Computed values

extra In atom at an interstitial site near the amorphous Al2O3/amorphous InGaZn4O7 interface, 6.4 Å into the amorphous InGaZn4O7 from interface 1, bonded to 5 O at charge +3 by hybrid DFT (HSE06) (remark: one site in one model; shallow levels aren't counted; includes a wider rearrangement of the stack; the defect moves or rebonds away from this site) -> charge state stable throughout the band gap of amorphous InGaZn4O7 3 e
interstitial Ga near the interface of amorphous HfO2 on amorphous InGaZn4O7, 0.1 Å into the amorphous HfO2 from interface 2, bonded to 5 O at charge +3, bonded to 5 O at charge +1 by DFT (r2SCAN) (remark: one site in one model; shallow levels aren't counted) -> charge state stable throughout the band gap of amorphous InGaZn4O7 3 e